mBJ run on SnBi₂HfO₆ (space group R3) finished: direction-averaged hole mass m_h (harmonic mean) = 0.917 mₑ
PBEsol run on Al₄Se₄TeS (space group Pmm2), +1.5% biaxial strain in the (100) plane (remark: doubtful) finished: direction-averaged hole mass m_h (harmonic mean) = 1.488 mₑ
r²SCAN+D3(BJ) run on AsSe (space group P21/c), -2% uniaxial strain along [010] finished: direction-averaged hole mass m_h (harmonic mean) = 0.783 mₑ
vdW-DF-cx run on YHfTaO₆ (space group P3̄1c) (remark: doubtful) finished: direction-averaged hole mass m_h (harmonic mean) = 1.525 mₑ
PBEsol run on PbTiO3 (space group Amm2) finished: direction-averaged hole mass m_h (harmonic mean) = 0.452 mₑ
PBEsol run on tetragonal trizinc diphosphide (remark: doubtful: the gap is so narrow that the bands may be inverted) finished: direction-averaged hole mass m_h (harmonic mean) = 0.202 mₑ
r²SCAN+D3(BJ) run on As₂S₂Se (space group R3m), on the lattice of Sb2S2Se (remark: doubtful) finished: direction-averaged hole mass m_h (harmonic mean) = 1.011 mₑ
PBEsol run on YAgSe2 (space group P-421m) finished: direction-averaged hole mass m_h (harmonic mean) = 0.494 mₑ, shear modulus (VRH average) = 28.50 GPa, VRH Young's modulus = 73.44 GPa, second-order elastic constant C11 = 92.19 GPa, second-order elastic constant C12 = 43.04 GPa
PBEsol run on Ba₃As₂S₈ (space group P3̄m1) (remark: doubtful) finished: direction-averaged hole mass m_h (harmonic mean) = 0.651 mₑ
PBEsol run on YSc₄GaN₆ (space group P2/m), +4.5% uniaxial strain along [100], other dimensions held (remark: doubtful: the gap is so narrow that the bands may be inverted) finished: direction-averaged hole mass m_h (harmonic mean) = 0.345 mₑ
vdW-DF-cx run on CH₃Cl₃Sn (space group Pnma), at 3 GPa (remark: doubtful) finished: direction-averaged hole mass m_h (harmonic mean) = 1.371 mₑ
r²SCAN run on CaSc₂O₄ (calcium scandium oxide) (space group Pnma), +1.5% uniaxial strain along [010] finished: direction-averaged hole mass m_h (harmonic mean) = 1.738 mₑ, energy difference ΔE with respect to the unstrained lattice = 2.348 meV atom⁻¹, tension-positive uniaxial stress = 4.457 GPa
r²SCAN run on Li2Al2SiS6 (space group Cc), on the lattice of Li2Ga2SiS6 (remark: doubtful) finished: direction-averaged hole mass m_h (harmonic mean) = 0.993 mₑ
PBEsol run on GaAlBSb3 (space group Cc), P1 order with 71% unlike pairs finished: direction-averaged hole mass m_h (harmonic mean) = 0.147 mₑ, shear modulus (VRH average) = 40.27 GPa, VRH Young's modulus = 100.1 GPa, highest Γ-point phonon frequency of the simulation cell = 533.8 cm^-1, E − E(Cm ordering) = -19.81 meV atom⁻¹, isotropic Poisson ratio (VRH) = 0.243
PBEsol run on SnGe₃O₈ (space group C2/m) finished: direction-averaged hole mass m_h (harmonic mean) = 1.329 mₑ
r²SCAN run on Rb₂KAg₃Sb₂ (space group R3̄m), +2% biaxial strain in the (10-10) plane, other dimensions held (remark: doubtful) finished: direction-averaged hole mass m_h (harmonic mean) = 0.739 mₑ
LDA run on Te2O2SeS (space group Pm), -2% biaxial strain in the (001) plane finished: direction-averaged hole mass m_h (harmonic mean) = 0.865 mₑ
PBEsol run on Mg₃HfSe₂Br₆ (space group P2₁/c) finished: direction-averaged hole mass m_h (harmonic mean) = 1.156 mₑ
HSE06+D3(BJ) run on C₅H₈NO₃PS (space group P2₁/c), at 1.5 GPa (remark: doubtful) finished: direction-averaged hole mass m_h (harmonic mean) = 4.313 mₑ
rev-vdW-DF2 run on NiPS₃ (nickel hexathiohypodiphosphate) (space group C2/m), +3% uniaxial strain along [100] (remark: doubtful: the gap is so narrow that the bands may be inverted) finished: direction-averaged hole mass m_h (harmonic mean) = 0.748 mₑ
r²SCAN+D3(BJ) run on C₂H₈ClNOGe (space group P1̄), at 4.5 GPa finished: direction-averaged hole mass m_h (harmonic mean) = 1.974 mₑ
rVV10 run on C10H6Ga2F4N4 (space group C2/m), -1.5% uniaxial strain along [001] (remark: doubtful) finished: direction-averaged hole mass m_h (harmonic mean) = 2.332 mₑ
r²SCAN run on HgMg₃S₃Te (space group P3m1) finished: direction-averaged hole mass m_h (harmonic mean) = 0.467 mₑ
WC run on SnPbMg₂Se₂Te₂ (space group P3m1) finished: direction-averaged hole mass m_h (harmonic mean) = 0.599 mₑ